Within r2SCAN+U, RbRa2Ni2F9 (#160) is found to have a shortest Ni–F distance of 1.96 Å, a shortest Ra–F distance of 2.77 Å and a shortest Rb–F distance of 2.91 Å.